Crystal  Case  Method  Remark  F–W bond length [Å]  F(adsorbate)-Zn(surface) bond distance [Å]  Vertical distance above the highest heavy atom of the adsorbate-free surface [Å]
ZnO(10$\bar{1}$0) (wurtzite), fluorinated, 11.9 F per square nanometre  F atom (in F6W; bonded to W, and to 2 Zn of the surface) of reacted WF6 (split into F5W (on O and Zn) and F (on Zn)), coverage 0.75 per nm²  r2SCAN+rVV10  the surface is metastable, as it has a lower form; other products may be lower  2.45  1.97  -1.9